{"compound": "Y3Hf2N4", "space_group": "P-3m1", "method": "r2SCAN, for the best-conducting or the mean polarisation", "remark": "above a zero of ε1 at 0.37 eV that is too damped to count", "ħω_p of the lowest plasmon (most conductive polarisation or polarisation average) [eV]": 14.22}
{"compound": "ordered Mg0.5Hg0.5Te", "space_group": "R3m", "method": "hybrid DFT (HSE06)", "κ_lat (a axis, 300 K, HSE06 BTE) [W m⁻¹ K⁻¹]": 2.79, "κph,b (300 K, HSE06 BTE) [W m⁻¹ K⁻¹]": 2.79, "lattice thermal conductivity along the c axis at 300 K (BTE, HSE06) [W m⁻¹ K⁻¹]": 2.01, "Λ at κ_cum/κL = 0.5 (HSE06 phonon BTE, 300 K) [nm]": 58.1, "average lattice thermal conductivity without isotope scattering at 300 K from the Boltzmann transport equation using HSE06 [W m⁻¹ K⁻¹]": 2.55, "fractional four-phonon scattering rate Γ4/Γ_tot of heat-carrying phonons at 300 K from the HSE06 Boltzmann transport equation (BTE) [%]": 28.0}
{"compound": "SmGaO3", "space_group": "Pnma", "method": "DFT (r2SCAN)", "ρ_calc [g/cc]": 7.85, "E_compound − E_competing phases [meV/atom]": 13}
{"compound": "TiV(PO4)2", "space_group": "R3", "method": "r2SCAN+U", "bulk modulus [GPa]": 142}